Cu₂Al₃ (space group P3̄m1), O at a vacancy of Cu near Cu on Al's site, replacing one 1a Al atom | RPBE (remark: not checked against measurements) | E_f − E_f(O_i–V_Al), with V_Al on the 1a site: -0.89 eV